Computed values

When CH3CHCH2(ads) → CH3CHCH(ads) + H(ads) on the Rh(111) surface is calculated with RPBE//rev-vdW-DF2 (remark: not checked against measurements), the reaction energy with each species adsorbed separately is -0.02 eV.

We ran r²SCAN on Ce-doped polar orthorhombic Hf0.5Zr0.5O2 (Pca2₁) with Ce on 6.25% of cation sites ((111) film at +3% biaxial strain, one quasi-random Hf15Zr15Ce2O64 cell, uniform polarization reversal with oxygen crossing the cation planes, through Pbcm) (remark: the same calculation in r2SCAN+rVV10 missed its lab check; real films switch at far lower fields) and found that its forward-switching intrinsic E_c, from the steepest gradient of the energy–polarization path is 16.4 MV/cm and its intrinsic coercive field from the maximum slope of the switching path, backward is 16.7 MV/cm.